First-principles data

| Crystal | Space group | Functional | Result |
|---|---|---|---|
| SrAg2O4 | #88 | r2SCAN meta-GGA | gap slope with pressure 12.2 meV/GPa; calculated gap slope with log volume -1.20 eV; calculated least direct gap slope with log volume -1.72 eV; hydrostatic bulk modulus 98.8 GPa |
| C3H6NNaO4 | #14 | r2SCAN+rVV10 | quadrupole coupling size (N) 5.90 MHz; highest NQR line (N) 5.10 MHz |
| TaNi4Ga3 | R-3m | r2SCAN meta-GGA | states at Fermi level with spin-orbit coupling 0.54 per eV per atom |
| Ba2Pt3ZnSn4 | #115 | r2SCAN meta-GGA | permittivity at 633 nm (ε1) -8.0; permittivity at 633 nm (ε2) 17 |